Crystal, Symmetry, Theory, Average partial charge on strontium by Bader partitioning [e], Average partial charge on tin by Bader partitioning [e], Average partial charge on chlorine by Bader partitioning [e]
Sr3SnCl8, I4/mmm, r²SCAN+rVV10, 1.65, 1.40, -0.79